First-principles data

According to r2SCAN+rVV10 with HSE06 band edges, P63/mmc Co (0001)/P63/mmc WS2 (0001) (remark: this method failed a lab check: a barrier's change between two metals on one substrate) has an n-type barrier height of 0.647 eV and a p-type barrier height of 0.857 eV.

At the r2SCAN+rVV10 with HSE06 band edges level, the interface between Cu3Au (111) and Na2O (111) shows an n-type barrier height of 2.55 eV.

At the r2SCAN+rVV10 with HSE06 band edges level, R32 Ni3S2 (10-11)/Pa-3 SrN2O6 (100) (remark: this method failed a lab check: a barrier's change between two metals on one substrate) shows an n-type barrier height of 0.798 eV and a p-type barrier height of 4.98 eV.

According to r2SCAN+rVV10 with HSE06 band edges, the ML ZrSe2/Os (10-10) interface (remark: this method failed a lab check: a barrier's change between two contacts, against spectra) has an n-type barrier height of 0.362 eV and a p-type barrier height of 0.680 eV.

At the r2SCAN+rVV10 with HSE06 band edges level, Im-3m Cr (110)/P63/mmc WSe2 (0001) (remark: this method failed a lab check: a barrier's change between two metals on one substrate) shows an n-type barrier height of 0.566 eV and a p-type barrier height of 0.850 eV.

At the r2SCAN+rVV10 with HSE06 band edges level, P21/m Nb2Se3(10-1) on R-3c Al2O3(01-12) (remark: this method failed a lab check: a barrier's change between two metals on one substrate) shows an n-type barrier height of 4.89 eV and a p-type barrier height of 3.30 eV.

According to r2SCAN+rVV10 with HSE06 band edges, the ML InSe/Pt (110) interface (remark: this method failed a lab check: a barrier's change between two contacts, against spectra) has an n-type barrier height of 0.605 eV and a p-type barrier height of 1.81 eV.

According to r2SCAN+rVV10 with HSE06 band edges, Fm-3m LaTe (100)/R-3m CdCl2 (0001) (remark: this method failed a lab check: a barrier's change between two metals on one substrate) has an n-type barrier height of 0.0859 eV and a p-type barrier height of 4.78 eV.

At the r2SCAN+rVV10 with HSE06 band edges level, Fm-3m NiSi2 (111)/P3221 CaIr2P2 (0001) (remark: this method failed a lab check: a barrier's change between two metals on one substrate) shows an n-type barrier height of 0.312 eV and a p-type barrier height of 0.359 eV.

According to r2SCAN+rVV10 with HSE06 band edges, P-62m TaN (10-11)/F-43m BeS (110) (remark: this method failed a lab check: a barrier's change between two metals on one substrate) has an n-type barrier height of 1.07 eV and a p-type barrier height of 3.01 eV.

At the r2SCAN+rVV10 with HSE06 band edges level, P4/mmm FePd (100)/P21/c LaTaO4 (001) (remark: this method failed a lab check: a barrier's change between two metals on one substrate) shows an n-type barrier height of 0.525 eV and a p-type barrier height of 4.47 eV.

According to r2SCAN with HSE06 band edges, Mo3Si deposited on Si (100) has an n-type barrier height of 0.553 eV and a p-type barrier height of 0.566 eV.

At the r2SCAN with HSE06 band edges level, SrGe on Si(111) shows an n-type barrier height of 0.687 eV and a p-type barrier height of 0.432 eV.

At the r2SCAN+rVV10 with HSE06 band edges level, P63/mmc Nd(0001) on R3m InGaZnO4(11-20) (remark: this method failed a lab check: a barrier's change between two metals on one substrate; 4f levels left out) shows an n-type barrier height of -0.187 eV and a p-type barrier height of 3.17 eV.

At the r2SCAN+rVV10 with HSE06 band edges level, Fm-3m Co2FeGa(110) on R-3m Ba3As2O8(01-12) (remark: this method failed a lab check: a barrier's change between two metals on one substrate) shows an n-type barrier height of 1.81 eV and a p-type barrier height of 4.46 eV.

According to r2SCAN+rVV10 with HSE06 band edges, the interface between W (110) and La2SiO5 (−101) has an n-type barrier height of 2.40 eV.

According to r2SCAN+rVV10 with HSE06 band edges, the interface between Mg (0001) and SrF2 (111) has an n-type barrier height of 2.16 eV.

According to r2SCAN+rVV10 with HSE06 band edges, the interface between Ir (111) and NaCl (001) has an n-type barrier height of 3.56 eV.

At the r2SCAN+rVV10 with HSE06 band edges level, Cmcm HfSi2 (010)/P2/c Lu2WO6 (101) (remark: this method failed a lab check: a barrier's change between two metals on one substrate) shows an n-type barrier height of 0.437 eV and a p-type barrier height of 4.30 eV.

At the r2SCAN+rVV10 with HSE06 band edges level, C2/m TaTe2 (20-1)/C2/c LaNbO4 (22-1) (remark: this method failed a lab check: a barrier's change between two metals on one substrate) shows an n-type barrier height of 2.54 eV and a p-type barrier height of 2.72 eV.

At the r2SCAN+rVV10 with HSE06 band edges level, I4/m Nb5Se4(100) on R-3c RhF3(10-14) (remark: this method failed a lab check: a barrier's change between two metals on one substrate) shows an n-type barrier height of 1.82 eV and a p-type barrier height of 1.38 eV.

At the r2SCAN+rVV10 with HSE06 band edges level, Fm-3m NbN (100)/Fm-3m MgO (100) (remark: this method failed a lab check: a barrier's change between two metals on one substrate) shows an n-type barrier height of 2.84 eV and a p-type barrier height of 3.86 eV.

According to r2SCAN+rVV10 with HSE06 band edges, monolayer WSi2N4 on Sc(10-10) (remark: this method failed a lab check: a barrier's change between two contacts, against spectra) has an n-type barrier height of 0.0587 eV and a p-type barrier height of 2.64 eV.

At the r2SCAN+rVV10 with HSE06 band edges level, Fm-3m Al (100)/R-3m AgInO2 (01-12) (remark: this method failed a lab check: a barrier's change between two metals on one substrate) shows an n-type barrier height of -0.159 eV and a p-type barrier height of 1.78 eV.

According to r2SCAN+rVV10 with HSE06 band edges, Cu(001) on LiF(001) (rock salt structure) has an n-type barrier height of 6.23 eV.

At the r2SCAN+rVV10 with HSE06 band edges level, Pm-3n Nb3Ge(110) on P-3m1 Ba3MgNb2O9(11-20) (remark: this method failed a lab check: a barrier's change between two metals on one substrate) shows an n-type barrier height of 0.151 eV and a p-type barrier height of 4.11 eV.

According to r2SCAN+rVV10 with HSE06 band edges, Fd-3m LiGa (111)/I222 Ag2BaSnSe4 (100) (remark: this method failed a lab check: a barrier's change between two metals on one substrate) has an n-type barrier height of 0.656 eV and a p-type barrier height of 0.217 eV.

At the r2SCAN+rVV10 with HSE06 band edges level, I4/mmm MoSi2 (001)/I-4 ZnGa2Se4 (001) (remark: this method failed a lab check: a barrier's change between two metals on one substrate) shows an n-type barrier height of 0.791 eV and a p-type barrier height of 1.64 eV.

According to r2SCAN+rVV10 with HSE06 band edges, Fm-3m TiC (100)/F-43m InP (100) (remark: this method failed a lab check: a barrier's change between two metals on one substrate) has an n-type barrier height of 0.0662 eV and a p-type barrier height of 1.32 eV.

According to r2SCAN+rVV10 with HSE06 band edges, Fm-3m Ag (110)/I-42d CuGaSe2 (110) (remark: this method failed a lab check: a barrier's change between two metals on one substrate) has an n-type barrier height of 0.650 eV and a p-type barrier height of 0.714 eV.

According to r2SCAN+rVV10 with HSE06 band edges, the interface between Ag (111) and SrO-terminated SrTiO3 (001) has an n-type barrier height of 1.46 eV.

At the r2SCAN+rVV10 with HSE06 band edges level, P-3m1 Ta2C(0001) on I4/mmm BaO2(001), fit 2 (remark: this method failed a lab check: a barrier's change between two metals on one substrate) shows an n-type barrier height of 3.15 eV and a p-type barrier height of 0.709 eV.